DFT results

compound; space group; case; functional; remark; substitutional energy [eV]
In4GaP2Sb3; P1; substitutional Al impurity at the In site (site 1 of 4), sublattice concentration 1/16; r2SCAN+D4+SOC; doubtful: it includes the strain energy of another functional's geometry; -0.31
Y5Pt2Ag; Fmmm; substitutional Co impurity at the Pt site, sublattice concentration 1/8; PBEsol; -; 2.15
Ta3PbS6; P63/mcm; substitutional Sb impurity at the Ta site (site 1 of 2), sublattice concentration 1/12; MACE-MPA-0 (machine-learned potential); -; 4.47
WC-type NbN; P-6m2; Mo substituting for Nb, 1 in 18; LDA; doubtful: it includes the strain energy of another functional's geometry; 1.27
hexagonal delafossite ScCuO2; -; substitutional Mo impurity at the Sc site, sublattice concentration 1/8; optB88-vdW; doubtful: it includes the strain energy of another functional's geometry; 5.90
TiMo3Ga2C2; P3m1; Nb substituting for Mo (site 2 of 3), 1 in 12; MACE-MPA-0 (machine-learned potential); -; -0.92
3R graphite (C); -; substitutional Li, sublattice concentration 1/64; rVV10; doubtful: the cell's symmetry or starting geometry may have kept it from a lower structure; 6.55
Ta2WS5Se; Cm; Te substituting for S (site 3 of 3), 1 in 20; r2SCAN+D3(BJ); -; 1.45
AgCd2AlTe4; I-42m; substitutional Sb impurity at the Te site, sublattice concentration 1/16; r2SCAN+D3(BJ); doubtful: it includes the strain energy of another functional's geometry; 1.65
TaW3Se6Te2; P3m1; substitutional As impurity at the Te site (next to 3 Ta), sublattice concentration 1/6; LDA; doubtful: it includes the strain energy of another functional's geometry; 0.57
ZrTaMo2S8; P-6m2; substitutional Se impurity at the S site (site 1 of 4), sublattice concentration 1/32; MS0; doubtful: it includes the strain energy of another functional's geometry; 0.50
Ba2ZnO3; C2/c; substitutional Ge impurity at the Zn site, sublattice concentration 1/4; r2SCAN+rVV10; doubtful: it includes the strain energy of another functional's geometry; 1.05
SnGe11; R3; substitutional Sb impurity at the Sn site, sublattice concentration 1/4; BEEF-vdW; doubtful: it includes the strain energy of another functional's geometry; 0.39
rock-salt GaTe; Fm-3m; substitutional Cd impurity at the Ga site, sublattice concentration 1/16; r2SCAN; -; -0.31
Nb3B2; P4/mbm; substitutional Mo impurity at the Nb site (6-fold site), sublattice concentration 1/18; LDA; doubtful: it includes the strain energy of another functional's geometry; 0.36
Nb4AlC2P; P-6m2; substitutional Ge impurity at the Al site, sublattice concentration 1/4; LDA; doubtful: it includes the strain energy of another functional's geometry; -0.14
Ti6ZnGa; Pm-3; Ge substituting for Ga, 1 in 4; r2SCAN; -; -0.39
Sn3PtS3Se5; P3m1; Bi substituting for Pt, 1 in 4; HSE06; doubtful: it includes the strain energy of another functional's geometry; 1.47
Ta3RuSe8; Cm; substitutional I impurity at the Se site (site 2 of 4), sublattice concentration 1/16; r2SCAN; doubtful: it includes the strain energy of another functional's geometry; 0.26
TaPt2; I4/mmm; substitutional Co impurity at the Pt site, sublattice concentration 1/18; PET-OMat-S (machine-learned potential); -; 1.04
Sr2CuO3; Immm; substitutional P impurity at the O site (next to 2 Cu), sublattice concentration 1/15; r2SCAN+rVV10; doubtful: it includes the strain energy of another functional's geometry; 5.94
Mg3Cd2ZnTe6; P-4m2; substitutional As impurity at the Te site (site 2 of 3), sublattice concentration 1/24; r2SCAN; -; 1.88
Cd5Zn3S3Se5; P3m1; As substituting for S (site 1 of 3), 1 in 9; HSE06; doubtful: it includes the strain energy of another functional's geometry; 2.54
MgCd2Hg4Te7; Cm; substitutional Sb impurity at the Te site (next to 3 Cd and 1 Hg), sublattice concentration 1/21; r2SCAN; doubtful; 1.46
MgFeBi2O6; R3; substitutional Sc impurity at the Mg site, sublattice concentration 1/4; LDA; doubtful: it includes the strain energy of another functional's geometry; -2.21
SrZrPI; R3m; Na substituting for Sr, 1 in 7; PBEsol; -; 0.90
Cu2SiSe3; Cmc21; Bi substituting for Si, 1 in 6; LDA; doubtful: it includes the strain energy of another functional's geometry; 1.38
WAl3; Pmm2; substitutional Ta impurity at the W site, sublattice concentration 1/8; r2SCAN; -; -0.37
BaSi4O9; P-6c2; substitutional Ga impurity at the Si site (6-fold site), sublattice concentration 1/8; r2SCAN; -; 4.98
akimotoite (MgSiO3); -; substitutional W impurity at the Mg site, sublattice concentration 1/14; PBEsol; -; 8.28
Mg7Sb; P-6m2; substitutional In impurity at the Mg site (site 2 of 3), sublattice concentration 1/42; HSE06; doubtful; -0.43
WAl12; Im-3; substitutional Si impurity at the W site, sublattice concentration 1/4; r2SCAN+SOC; -; 2.50